DFT results

Compound	Space group	Functional	Remark	InSb–InP mixing energy (F-43m endmembers as reference) [meV per atom]
In$_{3}$SbP$_{2}$	I-4m2, No. 119	GGA-PBE	doubtful: the cell and its end members may not have kept one structure	44.14